{"compound": "TiSi3TaC5", "space_group": "P3m1", "system": "Zr substituting for Ta, 1 in 4", "method": "r²SCAN+SOC", "density of states within about 0.4 eV of the Fermi level [states/eV per atom]": 0.192}
{"compound": "PdGeTe", "space_group": "#198", "system": "neutral Ge-on-Te antisite defect (Ge_Te), supercell size: 24 atoms", "method": "rev-vdW-DF2", "density of states within about 0.4 eV of the Fermi level [states/eV per atom]": 0.374}
{"compound": "In2Al5P4As3", "space_group": "#160", "system": "neutral vacancy on the As sublattice (V_As) (site 3 of 3), supercell size: 42 atoms", "method": "r²SCAN+rVV10", "remark": "doubtful", "net spin moment of the cell [μB]": 1}
{"compound": "Rh2NiZn3", "space_group": "P-3m1", "system": "(10-10) surface, 7.2 Å film", "method": "HSE12s", "calculated band gap [eV]": 0.00}